Computed values

V6SiC3(10-2) surface [P21/m]; r2SCAN; surface energy per unit area 2.36 J/m^2
V3PdAu2(102) surface [Pmmn]; r2SCAN (remark: perhaps lowered by a distortion); surface energy per unit area 1.69 J/m^2